- AlGaB4N6 in Pm, -2% biaxial strain in the (001) plane: CHGNet 0.3.0 (machine-learned potential) energy relative to the unstrained cell 9.505 meV/atom, mean in-plane stress, positive in tension -9.930 GPa
- rhombohedral InGaAsSb in R3m, -3% biaxial strain in the (0001) plane: PET-MAD-S 1.6 (machine-learned potential) energy relative to the unstrained cell 16.36 meV/atom, mean in-plane stress, positive in tension -3.130 GPa
- cubic tungstic oxide (WO3) in Im-3, +1.8% shear strain between [001] and [110]: PBE energy relative to the unstrained cell 0.980 meV/atom, shear stress 1.227 GPa
- monoclinic SiGe in Cm, +0.8% biaxial strain in the (010) plane: Tersoff (force field) energy relative to the unstrained cell 1.593 meV/atom, mean in-plane stress, positive in tension 1.469 GPa